## an O vacancy with added H near the interface of amorphous Al2O3 on amorphous InGaZnO4, 5.1 Å into the amorphous Al2O3 from interface 2
r2SCAN results
remark: one site in one model; shallow levels aren't counted; the passivant doesn't stay bonded at the defect; includes a wider rearrangement of the stack; its depth differs with its charge
lowest-formation-energy charge state across the whole amorphous InGaZnO4 band gap: 3 e

## zinc-blende AlP, point defect W_i
DD-RSH-CAM results
remark: a lower state may be missing; this method missed its lab check
lowest value of q among the stable charge states: 0.00 e

## InGaZnO4 (amorphous, quench rate = 3 K/ps), Ga atom (bonded to 4 O at 1.81 to 1.90 Å), defect-free, quenched sample 3
r2SCAN results
remark: such values missed their lab check; a learned potential made the glass
⁷¹Ga NMR quadrupolar coupling parameter C_Q: 16.7 MHz
ηQ: 0.05

## gaseous WCl3Br2, name: dibromotrichlorotungsten
ωB97M-V//ωB97X-D3(BJ) results
remark: not checked against measurements
vertical EA: 3.31 eV
adiabatic electron affinity (AEA): 3.70 eV

## InP [F-43m, no. 216], under a constant hydrostatic pressure of 8 GPa, in tension along [100], other stresses relaxed, stress and strain counted from the hydrostatic state
HSE06 on r2SCAN geometries results
remark: past the first instability in r2SCAN; on a coarse k-mesh that may miss the band edges
Eg at the highest stress reached with r2SCAN: 0.00 eV

## amorphous Ga2O3, Ga atom (bonded to 4 O at 1.85 to 1.90 Å) (the lower in coupling of 2 such), defect-free, quenched sample 2
LAK on r2SCAN geometries results
remark: such values missed their lab check; a learned potential made the glass
⁷¹Ga NMR quadrupolar coupling parameter C_Q: 15.5 MHz

## amorphous SiO2 surface with an OH density of 4.1 nm⁻², tricarbonyl(trimethylenemethane)ruthenium adsorbed on a full inhibitor layer of trimethoxy(propyl)silane (bound by Si(nPr)(OMe)3 + H* → SiC5H13O2* + CH4O; 2.8 per nm²), less one molecule per cell,, 1.45 nm² cell
r2SCAN+rVV10 results
remark: not checked against measurements; one patch of a glass that a learned potential made; the slab has a lower form
energy of molecular adsorption, with negative values meaning bound: -0.84 eV

## SiO2/Si(001) structure after nitridation, added F atom (bonded to 1 Si at 1.64 Å; 1.5 Å into the Si from the interface) at a regular Si-Si bond with added 2 F (charge 0; 1.3 Å into the Si from the interface) in a stack
HSE06 ΔSCF results
remark: atoms' shifts narrowly missed their lab check; one small model of the interface
F 1s core-level binding energy referenced to the Si VBM, calibrated against one measured line: 685.13 eV

## Si(100)-(2×1) with H-Si-Si-H surface dimers (one H per dimer atom), reaction SiCl4 → SiCl3* + Cl* (opening one of the surface's Si-Si bonds), 1.18 nm² cell
r2SCAN+rVV10 results
remark: other bonds change too
length of the new Si-Si bond in the product: 2.34 Å
d_Cl-Si (new bond, product state): 2.07 angstrom

## Al [Fm-3m, no. 225], randomly distributed H interstitials, 5.8 per 100 lattice sites
r2SCAN on PBEsol geometries results
density of states at the Fermi level: 0.36 states/(eV atom)

## gas-phase reaction TeHCl → TeH + Cl
ωB97M(2)//PBE0-D3(BJ) results
remark: spin-orbit coupling is treated only roughly
bond strength as the dissociation enthalpy at T = 298 K: 244.0 kJ mol⁻¹

## MeNH2 adsorbed on bare Ir(111), coverage 0.98 per nm², intact
vdW-DF2 results
remark: the same calculation in r2SCAN+rVV10 missed its lab check
ΔE_ads (negative means binding): -1.11 eV

## HfO2/nitrided SiO2/Si(001), Si dangling bond (backed by three Si) (charge -1; 0.5 Å into the Si from the Si/SiO2 interface at the channel's upper face; nearest its centre are Si at 0.0 Å, Si at 2.3 Å and Si at 2.3 Å) in a stack
PBEsol on HSE06 geometries results
remark: atoms' shifts narrowly missed their lab check; one small model of the interface
initial-state contribution to the defect-induced O 1s binding-energy shift of an atom 3.1 Å from the defect's center: -1.28 eV
initial-state contribution to the defect-induced O 1s binding-energy shift of an atom 3.3 Å from the defect's center: -0.76 eV
initial-state contribution to the defect-induced Si 2p binding-energy shift of an atom 3.5 Å from the defect's center: -0.26 eV
initial-state contribution to the defect-induced Si 2p binding-energy shift of an atom 3.6 Å from the defect's center: -0.09 eV
initial-state contribution to the defect-induced Si 2p binding-energy shift of an atom 3.7 Å from the defect's center: -0.73 eV
initial-state contribution to the defect-induced O 1s binding-energy shift of an atom 3.7 Å from the defect's center: -0.36 eV

## aqueous cleavage of the Si-O bond of Si(OSi(OH)3)(OH)2-OSi(OH)3 (a cluster model of SiO2) by water, 3 further explicit waters, in pure water, associative path
LC-ωPBE-D3(BJ)/SMD//B3LYP-D4 results
remark: this method missed its lab check; the change with temperature is unreliable
log10 of the reaction rate per bond in 1/s from the Eyring equation for pure water at 80 °C: -0.1
log10 of the reaction rate per bond in 1/s from the Eyring equation for pure water at 160 °C: 0.4

## molybdenum–technetium neutral-atom pair in isolation, lowest electronic state found, head-on collision, by centre-of-mass energy
scalar-relativistic r2SCAN results
remark: not checked against measurements
distance of closest approach at 1000 eV: 0.675 angstrom
distance of closest approach at 3000 eV: 0.4783 angstrom

## an adlayer of SiCl on Mo/Si-terminated tetragonal MoSi2(110), 1.25 nm² cell
RPBE//rev-vdW-DF2 results
remark: not checked against measurements
adlayer formation energy per adsorbate at 0.8 nm⁻², from SiH4(g), HCl(g) and H2(g): -1.12 eV
adlayer formation energy per adsorbate at 3.2 nm⁻², from SiH4(g), HCl(g) and H2(g): -0.99 eV
adlayer formation energy per adsorbate at 5.6 nm⁻², from SiH4(g), HCl(g) and H2(g): -0.97 eV
adlayer formation energy per adsorbate at 7.2 nm⁻², from SiH4(g), HCl(g) and H2(g): -0.93 eV
adlayer formation energy per adsorbate at 8.0 nm⁻², from SiH4(g), HCl(g) and H2(g): -0.82 eV

## amorphous 1:1:2 indium-gallium-zinc oxide, Zn atom (bonded to 4 O at 1.93 to 2.04 Å) (the higher in coupling of 2 such), defect-free, quenched sample 4
r2SCAN with semicore states results
remark: such values missed their lab check; a learned potential made the glass
⁶⁷Zn C_Q: 14.8 MHz

## two-dimensional NbOCl2 monolayer with the NbOI2-type lattice, in a form with no polar shift, on its own relaxed lattice
r2SCAN results
remark: not checked against measurements
total energy minus that of the polar form: 27.16 meV per 8-atom cell

## CH3CH(ads) → CH3(ads) + CH(ads) on γ-TiAl(110) with Al termination
harmonic transition-state theory on optB88-vdW//rev-vdW-DF2 results
remark: the same calculation in rev-vdW-DF2 missed its lab check on barriers
log10 of the forward rate constant in s⁻¹ at 200 °C: -0.5
log10 of the forward rate constant in s⁻¹ at 300 °C: 1.9
log10 of the forward rate constant in s⁻¹ at 400 °C: 3.7
log10 of the backward rate constant in site⁻¹ s⁻¹ at 300 °C and unit coverages: -1.1

## the reaction Rh(C2H4)2Cp(g) + 5/2 CH3CH(CH3)OH(g) → Rh(s) + 5/2 CH3C(CH3)O(g) + 9/2 C2H4(g)
ωB97M-V with measured sublimation enthalpies results
remark: this method missed its lab check
heat of reaction at 298 K (ΔH): 1.20 eV

## Ru_5 cluster adsorbed on Cu(111), unreacted with the surface
PBEsol results
remark: the same calculation in r2SCAN+rVV10 missed its lab check; its magnetic state differs between methods
energy of the heaped or upright form less the flat-lying form: -0.12 eV

## amorphous gallium zinc oxide (Ga:Zn = 1:1 in atomic ratio) with interstitial oxygen, at a site where it rests at charge 0 as a peroxide ion, with O bonded to Ga at 1.91 Å, Zn at 2.00 Å, and O bonded to Ga at 1.89 Å, Zn at 2.32 Å, Fermi level at the conduction band minimum, against ½O2
DD-PBE0 results
remark: a learned potential made the glass; not checked against measurements, and a related check on crystals missed; one site in one model
formation energy in charge state 0: 0.92 eV
formation energy in charge state -2: -3.07 eV

## pair of neutral Sn atoms in vacuum, lowest electronic state found, spin-unrestricted
scalar-relativistic r2SCAN results
⟨S**2⟩ at r = 1.4 Å: 0.00
⟨S**2⟩ at r = 1.5 Å: 0.00
⟨S**2⟩ at r = 1.6 Å: 0.00
⟨S**2⟩ at r = 1.8 Å: 0.00
⟨S**2⟩ at r = 2 Å: 0.00
⟨S**2⟩ at r = 2.2 Å: 2.01

## one adsorbed Mo atom at a step along the close-packed direction of Mo(110) with an alternating Mo–Ru edge
PBEsol results
remark: the same calculation in r2SCAN+rVV10 missed its lab check on barriers; the added element's arrangement is assumed
upper-terrace diffusion barrier (hopping): 0.736 eV
Ea for hopping along the step foot: 0.689 eV
downhill hopping barrier across the step, from the upper edge: 1.184 eV
ES barrier for descent by hopping, E_saddle(step) − E_saddle(terrace): 0.892 eV
downhill exchange barrier at the step, from the upper edge: 0.484 eV
Ehrlich–Schwöbel barrier via atomic exchange (saddle-point energy at the step minus that on the terrace): 0.192 eV